* CoK$_2$N$_6$NaO$_{12}$ [Fm$\bar{3}$, No. 202], neutral antisite Co on the N sublattice, 44-atom cell, from the pure elements: r2SCAN+rVV10 formation enthalpy 1.30 eV